## Al(CH3)3* → Al(CH3)2* + CH3* on CH3-precovered (7.5 nm⁻²) Al/Ni-terminated NiAl(110), 0.94 nm² cell
rev-vdW-DF2 results
remark: this method puts whole depositions too far uphill; the layer rearranges into a higher form than its reference, and a lower one may exist; an adsorbed state may be short-lived; the layer rearranges into a lower form than its reference; the layer has a lower arrangement that the search missed
reaction energy with each species adsorbed separately: 0.26 eV

## Ni(tmeda)Cl2* + Al(C2H5)2* → Ni(tmeda)Cl* + Al(C2H5)2Cl* on Al-terminated Ni2Al3(10-11), tmeda: tetramethylethylenediamine
rev-vdW-DF2 results
remark: this method puts whole depositions too far uphill
reaction energy with each species adsorbed separately: -0.45 eV

## reaction Ni(CH3C(O)CHC(CH2)O)(acac)* → Ni(acac)* + CH3C(O)CHC(CH2)O* on Ni/Si-terminated NiSi(010) (axes b < a < c), acac: acetylacetonate
r²SCAN+rVV10//rev-vdW-DF2 results
remark: this method puts whole depositions too far uphill
reaction energy with each species adsorbed separately: -1.21 eV

## reaction Hf(cyclo[C(CH2)CHCHCHCH])(MeCp)* → Hf(MeCp)* + cyclo[C(CH2)CHCHCHCH]* on Hf/N-terminated HfN(100)
r²SCAN+rVV10//rev-vdW-DF2 results
remark: this method puts whole depositions too far uphill; an adsorbate's ring lies on the surface, and has nearly left its metal
reaction energy with each species adsorbed separately: 0.69 eV